Computed values

BaAlGaO3F2 in P-62c by DFT (PBEsol) => conduction-band effective mass 0.40 m₀
BaAl2TiO6 in R32 by DFT (PBE) => conduction-band effective mass 1.00 m₀
Ta3VO10 in Amm2 by DFT (PBE) (remark: doubtful) => conduction-band effective mass 1.38 m₀
Ba₃PBi in P-6m2 by DFT (PBE) (remark: doubtful: the gap is so narrow that the bands may be inverted) => conduction-band effective mass 0.18 m₀
scandium aluminum oxide ScAl₃O₆ in Cm, +2.4% biaxial strain in the (100) plane by WC (remark: doubtful) => conduction-band effective mass 0.88 m₀
strontium lead titanium oxide SrPbTi₂O₆ in P4/mmm, -2% biaxial strain in the (001) plane by DFT (PBEsol) (remark: doubtful) => conduction-band effective mass 0.57 m₀
Mo₂SeS₃, 2D form by DFT (PBE) => conduction-band effective mass 0.50 m₀
aluminum indium nitride Al₂InN₃ in P-3m1 by PBEsol+D3 => conduction-band effective mass 0.35 m₀
Ge₃N₄ in I-43d, at 15 GPa by DFT (PBEsol) => conduction-band effective mass 0.25 m₀
W3MoSSe7 in P3m1, -1% biaxial strain in the (0001) plane by r²SCAN+rVV10 => conduction-band effective mass 0.48 m₀
Al₄PAs₂Sb in Pmm2, +2% biaxial strain in the (001) plane by DFT (PBEsol) => conduction-band effective mass 0.28 m₀
NaCdHBr₂ in Pmmm, on the lattice of NaZnHBr2 by PBEsol+D3(BJ) => conduction-band effective mass 0.57 m₀
WMo3S8 in Imm2, +3.6% shear strain between [100] and [001] by GFN1-xTB (tight binding) (remark: doubtful: it relaxed to a cell whose proportions differ from the given one's by over 8%) => conduction-band effective mass 0.83 m₀
indium gallium aluminum antimonide InGaAlSb₃ in Cm by DFT-LDA => conduction-band effective mass 0.03 m₀
kyanite (Al₂SiO₅), +3% uniaxial strain along [001], other dimensions held by DFT (PBEsol) => conduction-band effective mass 0.39 m₀
Zn2NiO3 in P-3m1 by r2SCAN meta-GGA => conduction-band effective mass 0.25 m₀
orthorhombic MgSiN2 in Pna21 by DFT-LDA => conduction-band effective mass 0.38 m₀
BaSrTi2O6 in Fm-3m, +1.5% biaxial strain in the (001) plane by r2SCAN meta-GGA => conduction-band effective mass 0.64 m₀
InGaS2 in I222 by DFT (PBE) (remark: doubtful: the gap is so narrow that the bands may be inverted) => conduction-band effective mass 0.36 m₀
magnesium titanium oxide MgTiO₃ in C2/m, +3% biaxial strain in the (001) plane, other dimensions held by DFT (PBEsol) => conduction-band effective mass 4.82 m₀
w-BN in P6₃mc, -3% uniaxial strain along [0001] by DFT (PBEsol) => conduction-band effective mass 0.40 m₀
BiNbO4 in Cmmm by mBJ => conduction-band effective mass 0.71 m₀
Bi₂Te₂Se, 2D form, +1.6% biaxial strain in its plane by DFT (PBEsol) => conduction-band effective mass 0.08 m₀
chromium gallium oxide CrGaO₃ in R32, +2.25% biaxial strain in the (0001) plane by DFT (PBEsol) => conduction-band effective mass 3.05 m₀
Al4P2AsSb in Cm by DFT (PBE) (remark: doubtful) => conduction-band effective mass 0.34 m₀
Pb2ZrTiO6 in P4mm by DFT (PBEsol) (remark: doubtful) => conduction-band effective mass 0.91 m₀
H₂Hg₂SiO₅ in Imm2 by revTPSS => conduction-band effective mass 0.34 m₀
gallium aluminum nitride Ga₃AlN₄ in Pm, at 4 GPa by DFT (PBE) => conduction-band effective mass 0.22 m₀
barium tin titanium oxide Ba₂SnTiO₆ in P4/mmm by optB88-vdW => conduction-band effective mass 0.37 m₀
zirconium titanium oxide ZrTiO₄ in Pc by DFT (PBEsol) (remark: doubtful) => conduction-band effective mass 1.86 m₀
GeSiO₄ in P-6m2 by LAK => conduction-band effective mass 0.53 m₀
tin oxide SnO₂ in P4₂/nmc by DFT (PBE) => conduction-band effective mass 0.13 m₀ [experimental value: SnO2 (P42/mnm): electron mass 0.3 m_e (density-of-states)]